Simulation summary

Zr$_\text{Sc}$ in L12 Pt$_{3}$Sc (1 in 8) was studied in PBE, where its lattice parameter a equals 4.005 Å, its mean dopant-site bond length (CN = 12) equals 2.835 Å and its ΔV$_{atom}$/V$_{atom}$ equals 0.336 %.
The (100) facet of Mg$_{2}$O$_{8}$Ti$_{3}$ (No. 12) (14.6 Å film) was studied in PBE, where its electron affinity equals 3.2 eV.
The (11-20) surface of InBP2 (P3m1) (5.5 Å film) was studied in PBE+D3(BJ) (remark: doubtful: it includes the strain energy of another functional's geometry), where its γ$_{surf}$ equals 0.5 J m-2.
Within MACE-MPA-0 (machine-learned potential), C$_{2}$SiTa (No. 160) is found to have a B$_{0}$ of 166 GPa.
The (0001) facet of hexagonal lanthanum oxide (No. 164) (6.0 Å film) was studied in PBEsol, where its ionisation energy equals 5.6 eV.
Within PBE, FeO$_{6}$Sn$_{2}$Ta (No. 225) (remark: not the ground state) is found to have a largest atomic spin magnetic moment of 3.978 μB, a density of states N(E) averaged over approximately E$_{F}$ ± 0.4 eV of 0.184 states/eV per atom and a degree of spin polarisation around E$_{F}$ of -5.25 %.
B2SbP (P-4m2) was studied in PET-MAD-S 1.6+D3(BJ) (machine-learned potential), where its average volume per atom equals 14 Å3/atom.
A nanosheet of CdI2-type tin diselenide (4 layers) was studied in PBE+D3(BJ), where its cleavage energy equals 0.4 J m-2.